Simulation summary

- B2 FeAl, (110) slab, 6.0-Å-thick slab: PW91 net magnetic moment μ 0.76 μ_B/atom
- MoSeTe (P-6m2, No. 187), bromine replacing selenium, 1 out of 8: rVV10 lattice parameter a 3.494 Å, lattice constant c 13.64 Å, mean distance between the dopant and its 3 nearest neighbours 2.704 Å, change in average atomic volume 1.014 %
- Sc2InN3 (P-3m1, No. 164), silicon replacing indium, biaxial ε_∥ = +3% in (0001) ({111} in cubic indices), 1/4 substitution: DFT (LDA) lattice parameter a 3.287 Å, lattice constant c 7.441 Å, mean distance between the dopant and its 6 nearest neighbours 2.059 Å, change in average atomic volume -1.667 %
- Sc2InAlN4 (R-3m), (11-20) surface, 4.7 Å film: DFT (LDA) calculated E_g (direct) 0.508 eV
- W2S3Se (Cm, No. 8), nanosheet, 1 ML: rev-vdW-DF2 cleavage energy 0.43 J m-2
- SrAl2Si2 (P-3m1, No. 164), (11-20) slab, 8.4-Å-thick slab: DFT (PBEsol) IP 3.68 eV
- GeSi3C (Cm, No. 8): DFT (PBEsol) formation energy 0.24 eV atom⁻¹
- Si-II: DFT (PBEsol) N(E) within ~0.2 eV of E_F 0.352 states/eV per atom, average Fermi velocity 12.63 10⁵ m/s